When La₂Sr(1 1 0) in I4/mmm (13.2 Å slab) is calculated with hybrid DFT (HSE06) (remark: doubtful: it includes the strain energy of another functional's geometry), the specific surface energy is 0.6 J/m².
We ran DFT (LDA) on Al₂GaP₃(1 1 0) in C222₁ (15.5 Å slab) (remark: doubtful: it includes the strain energy of another functional's geometry) and found that its specific surface energy is 1.7 J/m².
When RbSbF₃Br(0 1 0) in P-1 (20.4 Å slab) is calculated with SevenNet-l3i5 (machine-learned potential), the specific surface energy is 0.1 J/m².
When the (100) surface of Sr2Pd4As3 in I-4m2 (8.5 Å film) is calculated with SCAN+rVV10 (remark: doubtful: it includes the strain energy of another functional's geometry), the specific surface energy is 1.2 J/m².
When Al₂In₂PSb₃(0 1 0) in Cm (10.9 Å slab) is calculated with DFT-PBEsol, the specific surface energy is 0.5 J/m².
We ran DFT-PBEsol on Ga₃PtSr₃Ge₂(10-10) in P-62m (18.6 Å slab) and found that its specific surface energy is 0.8 J/m².
When GaZnPdRh(1 1 0) in P4mm (12.9 Å slab) is calculated with hybrid DFT (HSE06) (remark: doubtful: it includes the strain energy of another functional's geometry), the specific surface energy is 1.4 J/m².
We ran WC on In₅NP₃As(11-20) in R3m (4.1 Å slab) (remark: doubtful: it includes the strain energy of another functional's geometry) and found that its specific surface energy is 0.5 J/m².
We ran DFT-PBEsol on ScYCTe(11-20) in P6₃mc (7.3 Å slab) and found that its specific surface energy is 1.1 J/m².
When Cu₇Ag₃(1 1 0) in Pmmm (6.1 Å slab) is calculated with hybrid DFT (HSE06) (remark: doubtful: it includes the strain energy of another functional's geometry), the specific surface energy is 1.2 J/m².
When Sn₃Rh₂RuMg₃(10-10) in P-62m (19.5 Å slab) is calculated with DFT-PBEsol, the specific surface energy is 1.4 J/m².
We ran mBEEF on Al₆AsSb₅(1 0 0) in C2 (19.3 Å slab) (remark: doubtful: it includes the strain energy of another functional's geometry) and found that its specific surface energy is 0.7 J/m².
We ran LAK on InNaSe₂(11-20) in R-3m (7.9 Å slab) (remark: doubtful: it includes the strain energy of another functional's geometry) and found that its specific surface energy is 0.3 J/m².
We ran WC on AgPd₆Mn₂(0 0 1) in C2/m (7.8 Å slab) (remark: not the ground state; doubtful: it includes the strain energy of another functional's geometry) and found that its specific surface energy is 2.1 J/m².
We ran DFT-PBEsol on the (001) surface of TiPSe in Immm (12.0 Å film) and found that its specific surface energy is 1.5 J/m².
We ran r2SCAN+D3(BJ) on Y₄CS₃(1 0 0) in I4/mmm (5.4 Å slab) and found that its specific surface energy is 0.9 J/m².